rhombohedral PdGaO2 [R-3m] / DFT-PBEsol (remark: without LO-TO splitting) / highest zone-center phonon: 708 cm⁻¹
orthorhombic Al4P2AsSb [Pmm2] / PET-OMAD-S+D3(BJ) (machine-learned potential) / formation energy: -0.3 eV per atom
MoSi2-type Ti2Pd, under uniaxial strain of -1.5% in the [100] direction / PBEsol+SOC / density of states within about 0.2 eV of the Fermi level: 0.673 states/eV per atom / mean Fermi velocity: 3.875 10⁵ m/s
tetragonal Ba2WO4 [I4/mmm] / DFT-PBEsol / computed band gap: 0.0 eV